Crystal  Functional  Remark  Hopping rate per path in the easiest direction at 25 °C [s⁻¹]  Hopping rate per path in the easiest direction at 100 °C [s⁻¹]  Hopping rate per path in the easiest direction at 250 °C [s⁻¹]  Hopping rate per path in the easiest direction at 400 °C [s⁻¹]
a single Co adatom on Cu(111) with Ru in a quarter of its top layer  transition-state theory on RPBE with PBEsol's prefactor  not checked against measurements; the slab's magnetism may be an artefact; the added element's arrangement is assumed  24  4000  1.3e+06  3.3e+07